DFT results

S + Ta system (two neutral atoms in free space), different orbitals for different spins, lowest state found; scalar-relativistic r2SCAN; expectation value of S² (0.25 Å apart) 0.75; expectation value of S² (0.3 Å apart) 0.75; expectation value of S² (0.35 Å apart) 0.76; expectation value of S² (0.4 Å apart) 0.76; expectation value of S² (0.45 Å apart) 0.76; expectation value of S² (0.5 Å apart) 0.75